Computed values

When LaEuO3 (P3m1) is calculated with DFT-PBEsol, the computed band gap Eg is 0.00 eV. We ran DFT (LDA) on trigonal C₄GeSi₃ (P3m1) and found that its E_f is -0.09 eV per atom. When triclinic AlGa₆O₁₂Sc (P1) (ε_biax = +0.75% in the (001) plane) is calculated with DFT-PBE, the length of lattice vector a is 6.256 Å, the lattice parameter b is 6.435 Å, the c is 6.681 Å, the calculated density is 5.059 g/cm^3, the mean NN distance is 1.885 Å and the min. Ga–1NN distance is 1.860 Å. We ran DFT-PBEsol on cubic AgBr₆K₂W (Fm-3m) (under 4 GPa pressure) and found that its mean atomic volume is 26.9 A^3/atom.